Simulation summary

amorphous Ga-Zn oxide (Ga:Zn = 1:5), Zn atom (bonded to 4 O; 3.77 Å from the defect) at an O vacancy holding two H (charge 0; as two H on metals; the missing O was bonded to 4 Zn; nearest metals Zn at 1.6 Å, Zn at 2.1 Å, Zn at 2.1 Å, Zn at 2.7 Å and Zn at 3.5 Å) by LAK on r2SCAN geometries (remark: such values missed their lab check; a learned potential made the glass; includes a lasting rearrangement of the glass; the sign means little, as η is near 1) → quadrupole coupling C_Q of ⁶⁷Zn -18.0 MHz